* orthorhombic TiSi (titanium monosilicide) (space group #62), vacancy-mediated migration of Co, replacing titanium, paired with a titanium vacancy, with b < c < a: r2SCAN (remark: not checked against measurements; activation energies built on it missed their lab check) migration barrier Em (∥ [010]) 3.21 eV, upper-bound activation energy for migration in three dimensions 3.68 eV, peak energy of the highest impurity–vacancy exchange step, measured from the most strongly bound impurity–vacancy pair 1.23 eV
* IrO2 (space group P42/mnm), Be migration by the vacancy mechanism, on Ir's site, paired with a vacancy of Ir: r2SCAN (remark: not checked against measurements; a structure wasn't relaxed in its final electronic state; a lower path may be missing; activation energies built on it missed their lab check) migration barrier Em (∥ [1-10]) 3.74 eV, upper-bound activation energy for migration in three dimensions 4.19 eV, peak energy of the highest impurity–vacancy exchange step, measured from the most strongly bound impurity–vacancy pair 3.74 eV
* Pd monovacancy on the Si termination of MnP-type PdSi(011), unreconstructed surface, lowest-energy termination: RPBE (remark: the same calculation in r2SCAN missed its lab check on pure metals' adatoms; its lowest form is Si vacancy plus Si on Pd's site; a lower path may exist; this ideal face wouldn't be stable in equilibrium) energy barrier to migration parallel to [100] 0.99 eV, Q∥ (E_f + Em) for diffusion parallel to [100], stoichiometric crystal at 300 °C 1.25 eV, transition-state energy relative to the unreconstructed defect for migration along [100] 0.79 eV, diffusion barrier Em perpendicular to [100] 0.90 eV, activation energy for diffusion perpendicular to [100] (formation + migration), stoichiometric crystal at 300 °C 1.15 eV, E_saddle (⊥ [100], relative to the unreconstructed defect) 0.69 eV
* hexagonal TaN (tantalum nitride) (space group #189), Re_i migration: optB86b-vdW on r2SCAN geometries (remark: not checked against measurements) migration barrier Em (∥ [001]) 2.34 eV, 3D migration barrier 2.98 eV
* diffusion of the interstitial N in bulk NiAl: PBEsol (remark: the same calculation in r2SCAN missed its lab check) migration energy 0.51 eV
* cubic PtAl2 (platinum dialuminide) (space group #225), vacancy-mediated migration of Pd, substitutional on the Al site, paired with V_Al: optB86b-vdW on r2SCAN geometries (remark: not checked against measurements; activation energies built on it missed their lab check) 3D migration barrier 1.35 eV, peak energy of the highest impurity–vacancy exchange step, measured from the most strongly bound impurity–vacancy pair 1.35 eV
* cubic NbC (niobium carbide) (space group #225), vacancy-mediated migration of La, substitutional on the Nb site, paired with V_Nb: RPBE on r2SCAN geometries (remark: not checked against measurements; the ideal crystal is unstable in this method; an upper bound; activation energies built on it missed their lab check) 3D migration barrier 4.32 eV, peak energy of the highest impurity–vacancy exchange step, measured from the most strongly bound impurity–vacancy pair 3.36 eV
* diffusion of the Ru self-interstitial along the coincidence interface of RuAl(110) with O-terminated α-quartz SiO2(0001), matched at 10:6 surface cells, rotated by 0°, SiO2 strained by 1.1% and -1%: PBEsol (remark: the same calculation in r2SCAN missed its lab check; an idealized interface; the defect's lowest form includes an antisite, and might come apart; a path might leave an antisite behind; not relaxed in its magnetic state; the interface was relaxed in a higher electronic state) [001] migration barrier 2.58 eV, [1-10] migration barrier 2.58 eV, excess migration barrier over bulk for the easiest direction 2.51 eV, migration barrier in the easiest direction minus the bulk's, plus the segregation energy -2.18 eV
* cubic W (tungsten) (space group #223), vacancy-mediated migration of vanadium, substitutional on the W site, paired with V_W: RPBE on r2SCAN geometries (remark: not checked against measurements) migration barrier Em (∥ [100]) 2.66 eV, upper-bound activation energy for migration in three dimensions 2.81 eV, peak energy of the highest impurity–vacancy exchange step, measured from the most strongly bound impurity–vacancy pair 2.30 eV, solute–vacancy binding enthalpy at 0 K (positive when the pair is bound) -0.05 eV
* orthorhombic Mo2C (dimolybdenum carbide) (space group #60), Nb_i migration, axes a < c < b: optB86b-vdW on r2SCAN geometries (remark: not checked against measurements) migration barrier Em (∥ [20-1]) 1.41 eV, 3D migration barrier 1.51 eV, transition-state solution energy of Nb, highest saddle, vs. elemental bulk Nb 6.32 eV, E_int − E_min, with E_int for the true interstitial and E_min for the lowest-energy form, on a host site 0.60 eV, diffusion barrier between interstitial sites, excluding paths that rest on a host atom's site 0.91 eV
* hexagonal AlTa2C (space group #194), Ge_i migration: optB86b-vdW on r2SCAN geometries (remark: not checked against measurements) Em in the (001) plane 0.19 eV, upper-bound activation energy for migration in three dimensions 7.34 eV, transition-state solution energy of Ge, highest saddle, vs. elemental bulk Ge 2.45 eV
* Ru2Al3 (space group I4/mmm), Cr migration by the vacancy mechanism, on Ru's site, paired with a vacancy of Ru: r2SCAN (remark: not checked against measurements; an upper bound; activation energies built on it missed their lab check) Em in the (001) plane 3.11 eV, upper-bound activation energy for migration in three dimensions 6.78 eV, peak energy of the highest impurity–vacancy exchange step, measured from the most strongly bound impurity–vacancy pair 2.73 eV